{"formula": "gaseous TaMe", "xc": "ωB97M(2)//PBE0-D3(BJ)", "energy of the quintet relative to the triplet [kJ/mol]": 29.4, "spin-state splitting EBS-singlet − E_triplet [kJ mol⁻¹]": 31.7}
{"formula": "wurtzite InN", "sg": "P6₃mc, hexagonal", "case": "P atom occupying an In lattice site", "xc": "DD-RSH-CAM", "remark": "a further charge may be stable; this method missed its lab check", "most positive thermodynamically stable charge state [e]": 2, "minimum stable charge state [e]": 0.00}